Calculated properties

| Crystal | Symmetry | Case | Theory | Remark | Result |
|---|---|---|---|---|---|
| the reaction Si3H8* → SiH3SiH2SiH2* + H* on Ru/Si-terminated CsCl-type RuSi(110) precovered with 3.1 PF3 per nm² | - | 0.97 nm² cell | rev-vdW-DF2 | this method missed its lab check on clean surfaces' barriers; an adsorbate has partly split; it may split as it lands; the top lies below the separated reactants or products | activation energy from the adsorbed reactant -0.01 eV |
| AlF* → Al* + F* on Al-terminated NiAl(100) | - | - | harmonic transition-state theory on RPBE//rev-vdW-DF2 | - | log10 of the rate constant of the forward reaction in s⁻¹ at 200 °C 4.1; log10 of the rate constant of the forward reaction in s⁻¹ at 300 °C 5.5; log10 of the rate constant of the forward reaction in s⁻¹ at 400 °C 6.6; log10(k_rev/s⁻¹) at 300 °C, per site at unit coverages 4.6; log10 γ at 300 °C, γ = reaction probability per gas-surface collision 0.0 |
| hydroxylated m-HfO₂(001) at a bridging OH coverage of 7.6 nm⁻² | - | C atom (bonded to 3 H and C; one of 2 alike) of intact adsorbed iPrOH, coverage 0.95 per nm² | r²SCAN ΔSCF on r²SCAN+rVV10 geometries | its lab check passed, but had no case like this | C 1s BE (vs. E_vac of the adsorbate-free surface, one-point calibration to experiment) 290.49 eV |
| a free-standing (101) film of 6 cation layers cut from tetragonal (P42/nmc) Hf0.5Zr0.5O2 | - | indexed on a 3.6 × 3.6 × 5.2 Å cell, Hf and Zr in alternate planes, bare, doped with 1 Ca for Hf and 1 O vacancy per 45 Å² cell, dopants in the second cation layer | one-shot HSE06 on r²SCAN+rVV10 orbitals and geometries | not checked against measurements; the doped film is only metastable | E_sol per Ca (rocksalt CaO → monoclinic HfO₂) -1.108 eV per Ca |
| hydrogen interstitial (H_i) in amorphous In-Sn oxide with In:Sn = 5:1 | - | 155-atom sample no. 5, Fermi level at the conduction band minimum, against ½H2 | HSE06 (relaxed in HSE06) | a learned potential made the glass; the activation energy is too high, to judge by measurements on In-Ga-Zn oxides | E_f + E_m (lowest formation energy, long-range migration barrier), q = +1 -0.25 eV |
| amorphous Ga-Zn oxide (Ga:Zn = 5:1) | - | O atom (bonded to 2 Ga and 1 Zn; 2.94 Å from the defect) at an O vacancy holding two H (charge +2; as one H on metal and a hydroxyl; the missing O was bonded to 3 Ga; nearest metals Ga at 1.9 Å, Ga at 2.0 Å, Ga at 2.1 Å, Zn at 3.0 Å and Ga at 3.1 Å) | LAK on r²SCAN geometries | such values missed their lab check; a learned potential made the glass | NQCC C_Q for ¹⁷O 5.44 MHz |
| adsorbed RuO₄ on Si(110):H with every surface Si site bearing one H | - | coverage 0.80 per nm², intact | rev-vdW-DF2//r²SCAN+rVV10 | not checked against measurements; at best metastable, as a reacted form is lower in r2SCAN+rVV10; a bond of the surface opens | electronic adsorption energy ΔE_ads, exothermic negative -2.46 eV |
| aluminum arsenide | - | Au hopping between interstitial positions, path: the lowest for long-range travel, charge +1 | PBEsol | a rival form or path lies close; not checked against measurements | migration volume (positive if pressure raises the barrier) -3.2 Å^3; strain derivative of the migration barrier for biaxial strain in the (001) plane (tensile positive) 14 meV/%; smallest signed change in migration barrier per unit tensile strain over all orientations, uniaxial stress along [110] 3 meV/%; largest (most positive) strain coefficient of the migration energy among orientations, under uniaxial tension along [110] 11 meV/% |
| hydroxylated α-cristobalite SiO₂(101) with 4.9 single silanols per nm² | - | reaction O-Hf(C5H5)2Cl* + H2O → O-Hf(C5H5)2(OH)* + HCl (co-reactant's ligand exchange; following O-H* + HfCp2Cl2 → O-Hf(C5H5)2Cl* + HCl; the grafted Hf is bonded to one O of the surface), 1.63 nm² cell | RPBE//r²SCAN+rVV10 | r2SCAN+rVV10 missed its lab check on barriers; a higher saddle may lie on the way | E_act, greatest rise from an energy minimum to a first-order saddle point 1.26 eV; E_TS relative to separated reactants 0.96 eV |
| bare Ru(0001) | - | band of the C-H stretch of CH3 bonded to N (the lower in wavenumber of 2 such; 2 modes per cell) at the reacting site before the step NMe2* → NMe* + CH3* (earlier: NMe2 is adsorbed alone), 1.0 nm² cell | rev-vdW-DF2 | not checked against measurements | IR intensity per cell from the dynamic dipole normal to the surface 16 km/mol |
| amorphous Ga-Zn mixed oxide with a molar Ga-to-Zn ratio of 1:1 | - | Ga atom (bonded to 4 O; 3.84 Å from the defect) at interstitial H (charge -1; as H on metal; nearest metals Zn at 1.6 Å, Zn at 2.2 Å, Zn at 2.4 Å, Zn at 2.8 Å and Ga at 2.8 Å) | LAK on r²SCAN geometries | such values missed their lab check; a learned potential made the glass; usually not the lowest form at this charge; includes a lasting rearrangement of the glass | ⁷¹Ga quadrupolar coupling constant C_Q -10.5 MHz |
| a-In–Ga–Zn–O with cation ratio In:Ga:Zn = 3:1:1 | - | In atom (bonded to 6 O; 3.67 Å from the defect) at interstitial H (charge +1; as a hydroxyl; nearest metals In at 2.6 Å, In at 2.6 Å, In at 2.6 Å, Ga at 2.7 Å and In at 2.8 Å) | r²SCAN | such values missed their lab check, which had only other elements; a learned potential made the glass; includes a lasting rearrangement of the glass | ¹¹⁵In quadrupolar coupling constant C_Q -152 MHz; quadrupolar asymmetry 0.51 |
| Ti₂AlN | #194 | Be diffusion by exchange with a vacancy, on Al's site, paired with a vacancy of Al | RPBE on r²SCAN geometries | the same calculation in r2SCAN missed its lab check; diffusion in real samples may be far faster | diffusion activation energy at the equilibrium vacancy concentration, bulk Al reference 3.71 eV |
| N-terminated ε-TaN(101̄1) with subsurface interstitial S | - | 1.2 S atoms/nm², most stable site 2.15 to 4.3 Å deep | RPBE on rescaled rev-vdW-DF2 geometries | the same calculation in rev-vdW-DF2 missed its lab check on pure metals | ΔE_abs of S vs. gas-phase H₂S − H₂ (negative = exothermic) 6.43 eV; energy referenced to sulfur adsorbed on the surface 9.00 eV |
| bare Mo(110) | - | O atom (bonded to C; one of 2 alike) of intact adsorbed dicobalt hexacarbonyl tert-butylacetylene, coverage 0.65 per nm² | r²SCAN ΔSCF on r²SCAN+rVV10 geometries | its lab check passed, but had no case like this; partly dissociated, with a bond stretched by over 18%; a charge-transfer final state, so the main line may lie higher | O 1s binding energy (referenced to the Fermi level, calibrated to one measured line) 532.63 eV |
| OH-terminated anatase TiO₂(001) (4.7 terminal OH nm⁻²) | - | surface O atom (bonded to H and Ti, and to Al of the adsorbate; donating an H bond to O; level with the adsorbate-free surface's top heavy atom) beside the adsorbed product of the step O-H* + AlCl3 → O-AlCl2* + HCl, coverage 0.78 per nm² | HSE06 ΔSCF on r²SCAN+rVV10 geometries | its lab check passed, but had no case like this; the real surface's full reconstruction is left out; the product may have lower forms | O 1s BE (vs. E_vac of the adsorbate-free surface, one-point calibration to experiment) 537.86 eV; O 1s relative binding energy (substrate line set to zero) 2.11 eV |
| amorphous SiOCN with 11% H and one added Ge atom | - | charge 0, mean over cells' lowest sites | r²SCAN | not checked against measurements; the glass is a bond-switching model | dissolution energy relative to bulk Ge 1.48 eV; formation energy with μ_Ge set to the energy of an isolated Ge atom -2.40 eV |
| thermal ALD of TiSi₂ from TiBr₄ first, then Si₂Cl₆, then H₂, on an Si-terminated C49-TiSi₂(021) surface with a < c < b | - | doses: 10 Pa for 2 s then 100 Pa for 10 s then 100 Pa for 10 s, with 5 s purges | a mean-field microkinetic model on r²SCAN+rVV10//rev-vdW-DF2 (worse than guessing on published processes) | this model missed its lab check; no growth of TiSi2; that may be false, as this functional puts deposition too far uphill | net GPC (Si, 100 °C) 0.00 atoms/nm²; net GPC (Ti, 100 °C) 0.00 atoms/nm²; net GPC (Si, 200 °C) 0.00 atoms/nm²; net GPC (Ti, 200 °C) 0.00 atoms/nm²; net GPC (Si, 400 °C) -0.19 atoms/nm²; net GPC (Ti, 400 °C) -0.096 atoms/nm² |
| hydrogen-passivated Ge(100)-2×1 surface with one hydrogen atom on each dimer atom | - | etch step (*Ge)2(*GeH)Ge(NH2) + HCl(g) → (*Ge)2GeCl(NH2) + *GeH2 (HCl breaking the Ge-Ge dimer bond), 1.28 nm² cell | r²SCAN+rVV10 | - | Ge-Cl distance at the transition state (a bond that the reaction forms) 3.25 Å; Ge-H distance at the transition state (a bond that the reaction forms) 1.74 Å; scissile Cl–H bond length in the transition structure 1.88 angstrom; TS bond distance of the Ge–Ge bond cleaved in the reaction 3.10 angstrom; lower-bound value of the transition structure's imaginary frequency 659 cm⁻¹ |
| tetragonal (P42/nmc) HfO2 with Sc on 6.25% of the cation sites and V on 6.25% of the cation sites | - | stress-free, one quasi-random Hf28Sc2V2O64 cell | PBEsol | not checked against measurements; the tetragonal cell is distorted, and is tetragonal only on average | calculated bandgap (counting any defect levels) 2.4 eV |
| CH₃OH* → CH₂OH* + H* step on the (111) facet of Ir precovered with 1.9 hfac per nm² | - | 1.61 nm² cell, hfac: hexafluoroacetylacetonate | r²SCAN+rVV10//rev-vdW-DF2 | the same calculation in rev-vdW-DF2 missed its lab check on clean surfaces' barriers | activation energy from the adsorbed reactant 0.98 eV; E_a of the reverse step, with the products adsorbed apart as the reference 0.98 eV |
| gas-phase dissociative electron attachment e⁻ + Cu(acac)(C2Me2) → Cu(C2Me2) + acac⁻ | - | C2Me2: 2-butyne, acac: acetylacetonato | r²SCAN-D4//ωB97X-D3(BJ) | not checked against measurements | 0 K thermochemical limit for the reaction 2.07 eV |
| a rearranged form of hydroxylated tetragonal SrTiO3(001), SrO-ended, with OH that bridge two Sr and lattice OH, after adsorbing 3.3 HF per nm² | - | 1.21 nm² cell | r²SCAN+rVV10 | - | highest occupied state of the slab's upper half relative to the vacuum level -5.46 eV; lowest empty level of the top half of the slab, measured from vacuum -2.87 eV |
| bond cleavage in WOCl₄* forming WCl₄* + O* on Si-terminated tetragonal WSi₂(112) after preadsorption of 12.1 O atoms nm⁻² | - | 1.24 nm² cell | rev-vdW-DF2 | this method missed its lab check on clean surfaces' barriers; the barrier may be far too high, as the path may not begin at the reactant's lowest pose; the surface itself rearranges; the layer rearranges into a higher form than its reference, and a lower one may exist; may include a further rebuilding of the surface; it binds differently on the clean surface | transition-state energy relative to that on the clean surface, both referenced to the gas phase 2.11 eV |
| LiIr₃ | #44 | (001) top surface, current in that plane and perpendicular to [100], single crystal with fully diffuse surfaces | r²SCAN + a Boltzmann size-effect model | not checked against measurements; its bulk resistivity comes from a calculation that missed its lab check | 295 K resistivity of a 5 nm-thick film 32.3 μΩ·cm; 295 K resistivity of a 10 nm-thick film 27.6 μΩ·cm; 295 K resistivity of a 20 nm-thick film 25.1 μΩ·cm |
| hydroxylated m-ZrO₂(1̄11) with 4.5 bridging OH per nm² | - | reaction O-H* + AlCl3 → O-AlCl2* + HCl (first ligand exchange), 1.33 nm² cell | RPBE//r²SCAN+rVV10 | not checked against measurements | overall reaction energy ΔE (isolated reactants → isolated products) -1.11 eV |
| gaseous GeH3Me | - | name: methylgermane | G0W0@ωB97X-D3(BJ)//ωB97X-D3(BJ) | - | binding energy of occupied level 1 counted down from the HOMO, degenerate levels counted once 11.5 eV; binding energy of occupied level 2 counted down from the HOMO, degenerate levels counted once 12.0 eV; binding energy of occupied level 3 counted down from the HOMO, degenerate levels counted once 14.6 eV; binding energy of occupied level 4 counted down from the HOMO, degenerate levels counted once 18.1 eV |
| monoclinic (P21/c) Hf0.5Zr0.5O2 with Se on 1.56% of the anion sites | - | stress-free, one quasi-random Hf16Zr16O63Se cell | r²SCAN+rVV10 | not checked against measurements | mean electronic dielectric constant 4.90 |
| am-InGaZnO₄ with a surface OH concentration of 6.9 per nm² | - | surface O atom (bonded to H and In, and to Zn of the adsorbate; donating an H bond to O; 2.1 Å below the adsorbate-free surface's top heavy atom) beside the adsorbed product of the step O-H* + O-ZnEt* → (O)2Zn* + C2H6 (earlier: ZnEt2 binds at O-H and loses Et as C2H6), coverage 0.86 per nm² | HSE06 ΔSCF on r²SCAN+rVV10 geometries | its lab check passed, but had no case like this; one small patch, and a learned potential made the glass; the surface is metastable, as it has a lower form; the product may have lower forms | O 1s BE (vs. E_vac of the adsorbate-free surface, one-point calibration to experiment) 535.97 eV; O 1s relative binding energy (substrate line set to zero) 1.43 eV |
| 4H-SiC (P63mc) with Cd on 2.78% of the C sites (1.3×10²¹ cm⁻³) | - | periodic array of neutral dopants, site beside 4 Si (hexagonal), at the undoped r2SCAN lattice, site symmetry 3m, no spin-orbit coupling | HSE06 on r²SCAN geometries | not checked against measurements; another form is close in energy, and other methods may prefer it | calculated E − E_VBM of the second-lowest majority-spin impurity band in the gap, band average 2.09 eV; calculated lower edge of the second-lowest majority-spin in-gap impurity band relative to the valence band maximum 1.79 eV; calculated upper edge of the second-lowest majority-spin in-gap impurity band relative to the VBM 2.90 eV; filling of the second-lowest majority-spin impurity band in the gap 75 %; fraction of the second-lowest majority-spin impurity band in the gap localized on Cd 27 %; site-projected weight on the neighbors of Cd (second in-gap impurity band from the bottom, majority spin) 29 % |
| a-In–Ga–Zn–O with cation ratio In:Ga:Zn = 4:1:1 | - | In atom (bonded to 6 O at 2.08 to 2.23 Å), defect-free, quenched sample 5 | LAK on r²SCAN geometries | such values missed their lab check, which had only other elements; a learned potential made the glass | ¹¹⁵In quadrupolar coupling constant C_Q 176 MHz |
| amorphous In-Ga-Zn oxide (In:Ga:Zn = 1:4:1) | - | Ga atom (bonded to 4 O; 3.56 Å from the defect) at interstitial H (charge +1; as a hydroxyl; nearest metals Ga at 2.4 Å, Ga at 2.6 Å, In at 2.6 Å, Zn at 2.8 Å and In at 3.3 Å) | HSE06 on r²SCAN geometries | such values missed their lab check; a learned potential made the glass; includes a lasting rearrangement of the glass | ⁷¹Ga quadrupolar coupling constant C_Q 15.2 MHz |